DFT results

The recoil ejection of HCl from the surface of initially bare amorphous HfO2, then with 10.0 HCl per nm² added (single trajectory, 0.4014 eV kick to the whole HCl along the outward normal, not covalently bound, Cl 1.31 Å below the topmost atom, 1.19 nm² surface cell at 0 K) was studied in r²SCAN molecular dynamics (remark: may be off, as the trajectory didn't conserve energy well; a learned potential made the glass), where its attractive force drawing HCl back to the surface after 35.8 fs equals 0.17 eV/Å, its attractive force drawing HCl back to the surface after 74.8 fs equals 0.12 eV/Å, its attractive force drawing HCl back to the surface after 119.8 fs equals 0.10 eV/Å, its attractive force drawing HCl back to the surface after 169.3 fs equals 0.07 eV/Å, its attractive force drawing HCl back to the surface after 224.8 fs equals 0.06 eV/Å and its attractive force drawing HCl back to the surface after 286.3 fs equals 0.05 eV/Å.